Computed values

crystal; space group; system; theory; remark; result
InAuSb2; P-4m2; on the lattice of InGaSb2; TPSS; -; DOS within ~0.2 eV of E_F 0.534 states/eV per atom
calcium disulphide; C2/c, monoclinic; -; SOGGA11-X; -; volume 22.9 Å³/atom
Sr3Lu2Ag2O5Se2; I4/mmm, tetragonal; -; DD-RSH-CAM; -; calculated band-gap energy 2.86 eV
W5Ag; Cmmm; -1% biaxial strain in the (001) plane; MACE-MPA-0 (machine-learned potential); -; frequency of the lowest Γ-point optical mode (negative values denote imaginary frequencies) 64.65 cm^-1
intermetallic Fe5Ni; P4/mmm, tetragonal; -; r²SCAN+rVV10; not the ground state; net magnetization 2.41 μB/atom
In2Ga3Sb5; Imm2; -; PET-OMat-S (machine-learned potential); -; "frequency of the lowest Γ-point optical mode (negative values denote imaginary frequencies) 36.02 cm^-1; lattice thermal conductivity (κ_xx + κ_yy + κ_zz)/3 at 300 K 8.163 W m⁻¹ K⁻¹; directionally averaged lattice thermal conductivity at 300 K without isotope scattering 8.215 W m⁻¹ K⁻¹"
Ca5Sb2OTe; P4/mmm; -; HSE; -; frequency of the lowest Γ-point optical mode (negative values denote imaginary frequencies) 47.18 cm^-1
intermetallic BaScAu2Ga2; P-3m1, trigonal; -; HSE; -; volume 23.3 Å³/atom
rubidium thallium tin chloride RbTlSn2Cl6; R3, rhombohedral; -; GGA-PBEsol; -; "C13 10.24 GPa; C33 10.32 GPa; C44 4.39 GPa; isotropic Poisson ratio (VRH) 0.395; isotropic aggregate V_P 2.018 km/s; transverse sound velocity v_t of the polycrystalline aggregate 0.841 km/s"
aluminum indium sulfide AlIn3S6; Cm, monoclinic; -; GGA-PBEsol; -; "hole effective mass (harmonic mean over directions) 0.706 mₑ; VRH shear modulus G 11.92 GPa; VRH Young's modulus 30.15 GPa; Γ-point frequency of the computational cell's topmost phonon branch 488.4 cm^-1; mixing enthalpy with respect to I41md In2S3 and I41md Al2S3 -2.869 meV atom⁻¹; isotropic Poisson ratio (VRH) 0.265"
magnesium mercury zinc sulfide Mg2HgZnS4; P3m1, trigonal; -; HSE; -; calculated band-gap energy 2.13 eV
1T-platinum ditelluride; -; [1-100]–[11-20] shear strain: +1.5%; r²SCAN; -; "DOS within ~0.2 eV of E_F 0.378 states/eV per atom; mean carrier speed at the Fermi energy 5.089 10⁵ m/s; strain energy per atom 0.913 meV atom⁻¹; stress in shear 0.752 GPa"
intermetallic HfZn7; Fm-3m, cubic; -; GGA-PBEsol; -; "DOS within ~0.2 eV of E_F 0.633 states/eV per atom; VRH shear modulus G 28.36 GPa; VRH Young's modulus 77.21 GPa; C11 110.6 GPa; C12 83.86 GPa; C44 46.70 GPa"
AlPSiSe; P3m1, trigonal; -; r²SCAN+D4; -; volume 22.7 Å³/atom
indium gallium telluride InGaTe5; I-4, tetragonal; -; r²SCAN; -; "hole effective mass (harmonic mean over directions) 0.506 mₑ; VRH shear modulus G 15.47 GPa; VRH Young's modulus 35.86 GPa; Γ-point frequency of the computational cell's topmost phonon branch 210.5 cm^-1; mixing enthalpy with respect to I4/m Ga2Te5 and I4/m In2Te5 5.023 meV atom⁻¹; isotropic Poisson ratio (VRH) 0.159"
Ba2BiTaO6; R-3; at 5 GPa; GGA-PBEsol; -; volume 15.0 Å³/atom